First-principles data

formula	symmetry	system	functional	remark	result
Si(100)-2×1 surface with one OH and one H per dimer and all OH groups aligned on one side of the row	-	reaction O-H* + SiH2Cl2 → O-SiH2Cl* + HCl (first ligand exchange), calculated in a cell of 1.18 square nanometers	transition-state theory on HSE06-D3(BJ)//r2SCAN+rVV10 with a ωB97M-V cluster correction	r2SCAN+rVV10 missed its lab check on barriers	decadic logarithm of the rate of passage over the barrier (s⁻¹ per empty site) starting from gas at 1 Torr and 100 °C 0.1; decadic logarithm of the rate of passage over the barrier (s⁻¹ per empty site) starting from gas at 1 Torr and 200 °C 0.2; decadic logarithm of the rate of passage over the barrier (s⁻¹ per empty site) starting from gas at 1 Torr and 300 °C 0.2; decadic logarithm of the rate of passage over the barrier (s⁻¹ per empty site) starting from gas at 1 Torr and 400 °C 0.2; common logarithm of the rate coefficient in s⁻¹ for reaction from the adsorbed state at T = 100 °C 5.1; common logarithm of the rate coefficient in s⁻¹ for reaction from the adsorbed state at T = 200 °C 6.5
OH-terminated amorphous Al2O3 (7.2 OH nm⁻²)	-	Cl atom (in Cl3Hf; bonded to Hf; Cl-Hf 2.42 Å) of the adsorbed product of the step O-H* + HfCl4 → O-HfCl3* + HCl, coverage 0.90 × 10¹⁴ cm⁻²	r2SCAN ΔSCF on r2SCAN+rVV10 geometries	its lab check passed, but had no case like this; one small patch, and a learned potential made the glass; the surface is metastable, as it has a lower form; the product may have lower forms	chlorine 2p3/2 ionisation energy referred to the adsorbate-free surface's vacuum level after calibration against a single measured line 203.68 eV
gas-phase dissociative electron attachment e⁻ + Si(nPr)F3 → Si(nPr)F2 + F⁻	-	-	CCSD(T)//ωB97X-D3(BJ)	not checked against measurements	thermochemical threshold at 0 K 3.77 eV
Mo in place of one Si atom 3.5 Å below the Ni-terminated δ-Ni2Si(100) surface	-	axes b < a < c	r2SCAN+rVV10 on rescaled rev-vdW-DF2 geometries	the same calculation in rev-vdW-DF2 missed its lab check on pure metals; the clean slab may be magnetic; metastable, as a structure with a displaced host atom lies lower	E_f(Mo_Si) with respect to solid Mo and Si 2.93 eV
orthorhombic NiSi	Pnma	B(i) center, in the lowest-energy configuration along its migration path	PBEsol	a rival form or path lies close; not checked against measurements	trace of the relaxation volume tensor 5.5 Å^3
CoSi2(111) without adsorbates, its outer trilayer consisting of one Co plane between two Si planes	-	N atom (bonded to 2 H and C, and to Si of the surface) of intact adsorbed MeNH2, coverage 0.91 × 10¹⁴ cm⁻²	RPBE ΔSCF on r2SCAN+rVV10 geometries	its lab check passed, but had no case like this	N 1s core-level binding energy relative to E_F (calibrated against one experimental peak) 400.93 eV
the reaction TiCl4(g) + 4 SiH3CH3(g) → TiSi2(s) + 2 SiCl2(g) + 4 H2(g) + 4 CH4(g)	-	-	optB88-vdW//rev-vdW-DF2	this method missed its lab check, putting depositions too far uphill	ΔE_elec of reaction 1.90 eV; Gibbs free energy of reaction at 200 °C and 1 bar partial pressure of each gas -0.80 eV; Gibbs free energy of reaction at 300 °C and 1 bar partial pressure of each gas -1.34 eV; Gibbs free energy of reaction at 400 °C and 1 bar partial pressure of each gas -1.90 eV
L12 LaPb3	-	relaxed using the r2SCAN functional	PBEsol + Boltzmann transport with a constant relaxation time	the same calculation in r2SCAN missed its lab check on Hall coefficients for a constant mean free path; the mean Hall coefficient's sign depends on the scattering that is assumed	low-field Hall coefficient R_0 at T = 295 K -0.045 ×10⁻¹⁰ m³/C
hcp-Ru(0001)/rocksalt-TiN(001) (4 atomic layers)/hcp-Ru(0001) junction	-	written from the bottom layer up, lattice-matched with 16:11:16 surface cells, strains up to 2.1%, close-packed rows misoriented by 4° at the lower interface and 4° at the upper	r2SCAN	this method missed its lab check; an idealized interface	W_ad between the TiN and the upper Ru 2.06 J m⁻²
rutile SnO2	P42/mnm	V(Sn) center, defect charge -3, electron spin 1/2, point symmetry ~C1	r2SCAN on HSE06 geometries	-	total spin population on the O atoms 1.02 electrons; total spin population on the Sn atoms -0.02 electrons
amorphous SiOCN (hydrogen content 11 at.%, cell composition Si40O40N18C10H14)	-	one H2O molecule, lowest-energy interstitial site of one cell, centre 2.18 Å from the nearest pristine host atom, shortest contact with the host O···H 2.04 Å	rev-vdW-DF2 on r2SCAN+rVV10 geometries	not checked against measurements; the glass is a bond-switching model; for the intact gas, which may also react with the glass	incorporation energy relative to the isolated gas species (negative if bound) -0.67 eV
H-passivated 4H-SiC(0001)	-	reaction SiH3(g) + H* → SiH4(g) (abstraction by a radical) at a surface Si atom, cell cross-section 0.98 nm² parallel to the surface	rev-vdW-DF2//r2SCAN+rVV10	not checked against measurements	E_ads before reaction (negative = bound) -0.16 eV; E(separated products) − E(separated reactants) -0.11 eV; energy of the adsorbed products relative to the separated reactants, before desorption -0.25 eV; energy needed to release the adsorbed product into the gas phase 0.13 eV